Simulation summary

## Rb4ZrTiBi4 (space group I222)
hybrid DFT (HSE06) results
calculated density: 4.910 g/cm³
mean nearest-neighbour (NN) spacing: 3.189 Å
unit-cell edge length a: 7.252 Å
lattice parameter b: 8.053 Å
c: 15.25 Å
Bi-site bond length averaged over the 2 nearest neighbours: 2.815 Å

## NiInSn (space group R3m, #160)
DFT (r2SCAN) results
calculated density: 8.005 g/cm³
mean nearest-neighbour (NN) spacing: 2.609 Å
unit-cell edge length a: 3.361 Å
c: 18.59 Å
Ni-site bond length averaged over the 12 nearest neighbours: 2.992 Å

## Dy$_3$Zn$_3$Si$_2$Ge (space group P$\bar{6}$2m, #189)
DFT-PBEsol results
calculated density: 7.968 g/cm³
mean nearest-neighbour (NN) spacing: 2.699 Å
unit-cell edge length a: 6.818 Å
c: 4.206 Å
Zn-site bond length averaged over the 12 nearest neighbours: 2.976 Å

## Hg5SnSTeSe4 (space group Cm, no. 8)
DFT-PBEsol results
calculated density: 9.322 g/cm³
mean nearest-neighbour (NN) spacing: 2.763 Å
unit-cell edge length a: 17.70 Å
lattice parameter b: 4.052 Å
c: 8.142 Å
β angle of the conventional unit cell: 103.1 deg

## ZnSbP (space group R3m, #160)
DFT-PBEsol results
calculated density: 6.079 g/cm³
mean nearest-neighbour (NN) spacing: 2.589 Å
unit-cell edge length a: 3.674 Å
c: 15.29 Å
Zn-site bond length averaged over the 13 nearest neighbours: 3.183 Å

## Sr$_2$Sc$_2$O$_5$ (space group P4/mmm, #123)
hybrid DFT (HSE06) results
calculated density: 4.423 g/cm³
mean nearest-neighbour (NN) spacing: 2.175 Å
unit-cell edge length a: 4.062 Å
c: 7.852 Å
Sc-site bond length averaged over the 5 nearest neighbours: 2.037 Å

## Sn$_2$Zr$_2$S$_7$Se (space group P3m1, #156)
r²SCAN+D3(BJ) results
calculated density: 4.325 g/cm³
mean nearest-neighbour (NN) spacing: 2.577 Å
unit-cell edge length a: 3.679 Å
c: 23.69 Å
Sn-site bond length averaged over the 6 nearest neighbours: 2.574 Å

## W$_3$Hf$_2$Ta$_3$C$_8$ (space group P2/m, #10)
DFT-PBEsol results
calculated density: 14.72 g/cm³
mean nearest-neighbour (NN) spacing: 2.199 Å
unit-cell edge length a: 5.441 Å
lattice parameter b: 3.137 Å
c: 10.38 Å
β angle of the conventional unit cell: 100.1 deg

## TiAsO$_4$F (space group C2/m, #12)
hybrid DFT (HSE06) results
calculated density: 3.550 g/cm³
mean nearest-neighbour (NN) spacing: 1.743 Å
unit-cell edge length a: 8.472 Å
lattice parameter b: 6.503 Å
c: 8.205 Å
β angle of the conventional unit cell: 121.6 deg

## PbMg$_3$SeTe$_3$ (space group Pmm2, #25)
hybrid DFT (HSE06) results
calculated density: 4.401 g/cm³
mean nearest-neighbour (NN) spacing: 2.733 Å
unit-cell edge length a: 4.654 Å
lattice parameter b: 9.094 Å
c: 6.614 Å
Mg-site bond length averaged over the 4 nearest neighbours: 2.773 Å

## Nb$_2$PtAl$_3$ (space group R$\bar{3}$m, #166)
DFT (r2SCAN) results
calculated density: 8.168 g/cm³
mean nearest-neighbour (NN) spacing: 2.647 Å
unit-cell edge length a: 5.179 Å
c: 12.13 Å
Nb-site bond length averaged over the 16 nearest neighbours: 3.026 Å

## GaNaTe2 (space group R-3m)
DFT (r2SCAN) results
calculated density: 5.239 g/cm³
mean nearest-neighbour (NN) spacing: 2.945 Å
unit-cell edge length a: 4.100 Å
c: 22.73 Å
Ga-site bond length averaged over the 6 nearest neighbours: 2.849 Å